With r2SCAN+rVV10, we obtain for Rb4OIBr in Cmcm a field gradient Vzz (O) of 0.93 ×10²¹ V/m², a field gradient's asymmetry (O) of 0.02, a quadrupole coupling size (O) of 0.575 MHz, a highest NQR line (O) of 0.172 MHz, a field gradient Vzz (I) of -3.52 ×10²¹ V/m² and a field gradient's asymmetry (I) of 0.21. Calculations on CsAcMo2O7 in P4/mmm with r2SCAN+U yield a field gradient Vzz (Cs) of 1.22 ×10²¹ V/m², a field gradient's asymmetry (Cs) of 0.00, a quadrupole coupling size (Cs) of 0.102 MHz, a highest NQR line (Cs) of 0.022 MHz, a field gradient Vzz (Ac) of -3.52 ×10²¹ V/m² and a field gradient's asymmetry (Ac) of 0.00. Calculations on PbCs4Cl6 in R-3c with r2SCAN+rVV10 yield a field gradient Vzz (Pb) of -1.05 ×10²¹ V/m², a field gradient's asymmetry (Pb) of 0.00, a field gradient Vzz (Cl) of 4.50 ×10²¹ V/m², a field gradient's asymmetry (Cl) of 0.23, a quadrupole coupling size (Cl) of 8.88 MHz and a highest NQR line (Cl) of 4.48 MHz. With r2SCAN, we obtain for ordered ScIn0.2Ga0.8 in P4/mmm a field gradient Vzz (In) of -3.23 ×10²¹ V/m², a field gradient's asymmetry (In) of 0.00, a quadrupole coupling size (In) of 60.2 MHz and a highest NQR line (In) of 10.0 MHz. With r2SCAN, we obtain for La2Ni4InSb3 in P-4m2 a field gradient Vzz (La) of -4.12 ×10²¹ V/m², a field gradient's asymmetry (La) of 0.87, a quadrupole coupling size (La) of 20.5 MHz, a highest NQR line (La) of 4.04 MHz, a field gradient Vzz (In) of -12.5 ×10²¹ V/m² and a field gradient's asymmetry (In) of 0.00. With r2SCAN, we obtain for InNi2Nd2 in P4/mbm a field gradient Vzz (Ni) of 5.92 ×10²¹ V/m², a field gradient's asymmetry (Ni) of 0.06, a quadrupole coupling size (Ni) of 23.2 MHz, a highest NQR line (Ni) of 11.6 MHz, a field gradient Vzz (In) of 6.78 ×10²¹ V/m² and a field gradient's asymmetry (In) of 0.00. With r2SCAN, we obtain for AlZr2As in Amm2 a field gradient Vzz (Al) of -1.69 ×10²¹ V/m², a field gradient's asymmetry (Al) of 0.35, a quadrupole coupling size (Al) of 5.97 MHz, a highest NQR line (Al) of 1.75 MHz, a field gradient Vzz (As) of -4.17 ×10²¹ V/m² and a field gradient's asymmetry (As) of 0.16. With r2SCAN+U, we obtain for RhCu2F6 in Pnnm a field gradient Vzz (Cu) of -11.2 ×10²¹ V/m², a field gradient's asymmetry (Cu) of 0.10, a quadrupole coupling size (Cu) of 59.3 MHz, a highest NQR line (Cu) of 29.7 MHz, a field gradient Vzz (Rh) of 4.36 ×10²¹ V/m² and a field gradient's asymmetry (Rh) of 0.73. With r2SCAN+rVV10, we obtain for C15H11ClN2O3 in P-1 a field gradient Vzz (Cl) of 34.9 ×10²¹ V/m², a field gradient's asymmetry (Cl) of 0.10, a quadrupole coupling size (Cl) of 68.9 MHz and a highest NQR line (Cl) of 34.5 MHz. Calculations on Co2LiO4 in C2/c with r2SCAN+U yield a field gradient Vzz (Li) of -0.026 ×10²¹ V/m², a field gradient's asymmetry (Li) of 0.29, a quadrupole coupling size (Li) of 0.025 MHz and a highest NQR line (Li) of 0.013 MHz. Calculations on KFeHfS3 in P21/m with r2SCAN yield a field gradient Vzz (K) of -1.29 ×10²¹ V/m², a field gradient's asymmetry (K) of 0.37, a quadrupole coupling size (K) of 1.88 MHz, a highest NQR line (K) of 0.962 MHz, a field gradient Vzz (Fe) of -8.56 ×10²¹ V/m² and a field gradient's asymmetry (Fe) of 0.26. Calculations on Ca2InGaSe5 in Cmc21 with r2SCAN+rVV10 yield a field gradient Vzz (In) of 2.90 ×10²¹ V/m², a field gradient's asymmetry (In) of 0.21, a quadrupole coupling size (In) of 54.2 MHz, a highest NQR line (In) of 9.00 MHz, a field gradient Vzz (Ga) of -3.31 ×10²¹ V/m² and a field gradient's asymmetry (Ga) of 0.65.